Computed values

With r²SCAN+U+rVV10, we obtain for MnInO(AsO4) (Pnnm) a formation energy per atom of -1.74 eV atom⁻¹. Calculations on Li₂Nb₃O₃ (C2/m, monoclinic) with r2SCAN yield a formation energy per atom of -1.92 eV atom⁻¹. With r²SCAN+rVV10, we obtain for FeIn₂SiSe₆ (P2₁2₁2, orthorhombic) a largest atom-resolved magnetic moment of 3.32 μB, a μ_0M_s of 0.00 T and an energetic preference for ferromagnetism over the lowest-lying alternative ordering of -10 meV per magnetic atom. Calculations on Na6Cd2O2(O2)3 (P-6m2) with r²SCAN+rVV10 yield a density of 4.12 g/cm^3, an energy above the convex hull of competing phases of 67 meV per atom and a cohesive energy of 3.20 eV atom⁻¹. With r2SCAN, we obtain for Ga₇Ge₂ (I4/mmm, tetragonal) a formation energy per atom of 0.16 eV atom⁻¹. Calculations on WRh₃As₅ (P6̄m2, hexagonal) with r²SCAN+rVV10 yield a density of 8.87 g/cm^3, an energy above the convex hull of competing phases of 380 meV per atom, a cohesive energy of 4.70 eV atom⁻¹ and a D(E_F) of 0.40 per eV per atom. With r2SCAN, we obtain for Li₂TcI₆ (P3̄1m, trigonal) a formation energy per atom of -0.66 eV atom⁻¹. With r2SCAN, we obtain for ordered Sc₀.₅In₀.₅N (I4₁/amd, tetragonal) a net spin moment of 0.00 μB per atom. With r²SCAN+rVV10, we obtain for Ag₂Cd (Cmcm, orthorhombic) (NSP calculation) a formation energy per atom of -0.06 eV atom⁻¹. Calculations on Li₈Mn₃Ti₄O₁₅ (Cm, monoclinic) with r²SCAN+U yield a density of 3.76 g/cm^3 and an energy above the convex hull of competing phases of 44 meV per atom. Calculations on CoCu2GeAs3 (P21/c) with r²SCAN+rVV10 yield a formation energy per atom of -0.08 eV atom⁻¹. With r2SCAN, we obtain for Ge₂ClF₃ (P2₁2₁2₁, orthorhombic) a V/N of 19.9 Å³/atom. With r2SCAN, we obtain for orthorhombic perovskite GdRuO₃ a maximal altermagnetic spin-splitting energy of 0.14 eV, an avg. altermagnetic splitting ΔE_avg of 0.016 eV and an energy gain of the most stable altermagnetic configuration over the lowest non-altermagnetic one of 0.0 meV per magnetic atom. Calculations on CmFe₃Si₂ (P6/mmm, hexagonal) with r2SCAN yield a V/N of 14.6 Å³/atom. Calculations on AlBPN (R3m, rhombohedral) with r2SCAN yield a V/N of 11.5 Å³/atom. With r²SCAN+DMFT at 600 K with a fixed double counting, we obtain for CrRu3Si2 (P-3m1) (double counting: fixed, bands: r2scan, kelvin: 600) a percentage of magnetic-ion-derived states at the poorer edge of the DMFT gap E_g, reported as 0 if E_g is zero or set by a wide band of 47 %.